intermetallic KSr4 in R-3m was studied in HSE06, where its density of states within about 0.2 eV of the Fermi energy equals 0.983 states/eV per atom.